First-principles data

* monoclinic MnIn2Se2S2 [C2]: r2SCAN+rVV10 mean electron mass 0.27 m_e
* monoclinic thallium indium gallium bromide TlIn2GaBr4 [P2/m]: r2SCAN+rVV10 mean electron mass 0.31 m_e
* tetragonal Tl5AtF8 [I-4]: r2SCAN meta-GGA mean electron mass 1.50 m_e
* orthorhombic barium yttrium copper sulfide BaYCuS3 [Cmcm]: r2SCAN meta-GGA mean electron mass 0.61 m_e
* rhombohedral potassium thallium strontium bromide KTlSr2Br6 [R3]: r2SCAN+rVV10 mean electron mass 0.97 m_e
* tetragonal strontium manganese niobium oxide Sr2MnNbO6 [I4/m]: r2SCAN+U mean electron mass 0.52 m_e
* monoclinic sodium thallium protactinium telluride NaTl3Pa2Te6 [C2/m]: r2SCAN+rVV10 mean electron mass 3.20 m_e
* Na2CaHfH8 [I-4]: r2SCAN meta-GGA mean electron mass 0.92 m_e
* tetragonal barium tantalum vanadium oxide Ba2TaVO6 [I4/mmm]: r2SCAN+U mean electron mass 0.72 m_e
* monoclinic C14H6S4 [C2/c]: r2SCAN+rVV10 mean electron mass 3.80 m_e
* C4H8BrNO2 [P212121]: r2SCAN+rVV10 mean electron mass 4.90 m_e
* NaSn(BF4)F2 [P1]: r2SCAN meta-GGA mean electron mass 1.20 m_e
* LaYO2I2 [P4mm]: r2SCAN+rVV10 mean electron mass 1.10 m_e
* monoclinic Ba6RhAs2Br3 [C2/m]: r2SCAN+rVV10 mean electron mass 2.10 m_e
* tetragonal PrCdSbO [P4/nmm]: r2SCAN meta-GGA mean electron mass 1.20 m_e
* monoclinic LuNiO3: r2SCAN+U mean electron mass 1.50 m_e
* trigonal thulium actinium tungsten oxide TmAcWO6 [P312]: r2SCAN meta-GGA mean electron mass 2.40 m_e
* monoclinic CdIn2I2Br2 [C2/m]: r2SCAN+rVV10 mean electron mass 0.58 m_e
* monoclinic gallium vanadium oxide Ga2V4O9 [C2/c]: r2SCAN+U mean electron mass 5.60 m_e
* PbTi(PO4)2 [C2/c]: r2SCAN meta-GGA mean electron mass 4.20 m_e
* trigonal bismuth chromium uranium oxide BiCrUO6 [P-31c]: r2SCAN+U mean electron mass 40.00 m_e
* monoclinic C10H13Cl3CoN4 [Cc]: r2SCAN+rVV10 mean electron mass 15.00 m_e
* rhombohedral cobalt gallium chromium oxide CoGaCr2O6 [R3]: r2SCAN+U mean electron mass 2.90 m_e
* orthorhombic potassium silver protactinium telluride KAgPaTe3 [Cmcm]: r2SCAN+rVV10 mean electron mass 5.70 m_e
* tetragonal potassium actinium tin oxide KAcSnO4 [I4mm]: r2SCAN meta-GGA mean electron mass 0.41 m_e
* monoclinic KScGeSe3 [P2_1/m]: r2SCAN+rVV10 mean electron mass 0.43 m_e
* monoclinic NH4NaPO3F·H2O [Pc]: r2SCAN+rVV10 mean electron mass 0.53 m_e
* orthorhombic cesium rubidium selenide CsRbSe [Pnma]: r2SCAN+rVV10 mean electron mass 0.29 m_e
* trigonal potassium rhodium zinc hydride KRhZnH6 [P312]: r2SCAN meta-GGA mean electron mass 0.84 m_e
* rhombohedral francium radium nickel fluoride FrRa2Ni2F9 [R3m]: r2SCAN+U mean electron mass 13.00 m_e
* tetragonal CsPb2Cl5 [I4/mcm]: r2SCAN+rVV10 mean electron mass 0.76 m_e
* monoclinic Tl2UGeS4 [P2/m]: r2SCAN+rVV10 mean electron mass 2.40 m_e